Calculated properties

With MS-B86bl, we obtain for Co4PdPt3 (space group Cm) a magnetic moment per atom of 1.2 μ_B/atom.
Calculations on NbMnNi2 (space group I4/mmm) (all spins aligned parallel) with r2SCAN meta-GGA yield a magnetic moment per atom of 0.7 μ_B/atom.